{"formula": "CaCrSi2O6", "sg": "C2/c", "xc": "r²SCAN+U", "average spin moment per Cr atom including induced moments [μ_B]": 4}
{"formula": "PZT 80/20", "sg": "P1", "xc": "HSE06", "calculated VBM–CBM gap [eV]": 3.92}